DFT results

r2SCAN run on AlTiN2 (P4/mmm) finished: elongation of the Wulff shape = 1.01, Wulff shape flatness = 1, percentage of total facet area from the dominant form in the equilibrium morphology = 60 %, Wulff-averaged surface energy = 1.50 J/m2, formation energy of a 5 nm nanoparticle = -1.403 eV/atom, equilibrium crystal shape (ECS) sphericity Ψ = 0.86
r2SCAN run on Sm2RuOs3 (P63/mmc) finished: elongation of the Wulff shape = 1, Wulff shape flatness = 1.096, percentage of total facet area from the dominant form in the equilibrium morphology = 32 %, Wulff-averaged surface energy = 2.01 J/m2, equilibrium crystal shape (ECS) sphericity Ψ = 0.97